DFT results

We ran DD-PBE0 on HSE06 geometries on C on O's site next to La on Zr's site in HfZrO4 (space group Pc) (polar orthorhombic phase, Hf and Zr in alternate (001) planes, charge 0, spin 1/2, on the O site with 1 Hf and 2 Zr at a mean 2.11 Å, about C1 symmetry, nucleus: Hf with 6 O at 1.99 to 2.28 Å and 1 C at 2.16 Å, 2.16 Å from the atom with the most spin) and found that its spin-up minus spin-down electron count in the atom's Voronoi cell is -0.003 electrons.

When the wet chemical oxidation of the Si-Si bond of SiHF2-SiH3 (Si cluster model) with aqueous H2SO5 (3 further explicit waters, etchant at 1 mol/L, its parts already together, multistep oxidation) is calculated with ωB97M-V/C-PCM//B3LYP-D4 (remark: this method missed its lab check; in ωB97M-V/SMD it lies below a neighboring minimum, so is no barrier from that side), the ΔG‡(TS1) vs. separated reactants (Si–O formation + H transfer, 25 °C) is 61.8 kJ/mol.